Simulation summary

C14 Laves phase YbCd2 | DFT-PBEsol | volume 23.4 Å³ per atom
cubic FeCoGaSi(110) surface (F-43m, no. 216), 7.9 Å thin film | DFT-r2SCAN (remark: doubtful: the cells may be in different spin or electronic states, so their differences needn't come from the stated change) | work function 4.92 eV